NiNb2S4Se2 (C2/m) (+1.2% shear strain between [001] and [010]) was studied in rVV10, where its density of states within about 0.2 eV of the Fermi level equals 0.201 states/eV per atom, its energy relative to the unstrained cell equals 0.176 meV/atom and its shear stress equals 0.230 GPa. tetragonal CmSe₂ (P4/nmm) was studied in DFT (PBEsol), where its density of states within about 0.2 eV of the Fermi level equals 0.193 states/eV per atom, its spin polarisation near the Fermi level equals -5.59 % and its largest spin moment on one atom equals 6.655 μB. cubic BaNbO₃ was studied in rSCAN, where its density of states within about 0.2 eV of the Fermi level equals 0.253 states/eV per atom. hexagonal Hf₂S (P6₃/mmc) (-2.4% uniaxial strain along [1-100]) was studied in SCAN+rVV10 (remark: doubtful), where its density of states within about 0.2 eV of the Fermi level equals 0.462 states/eV per atom.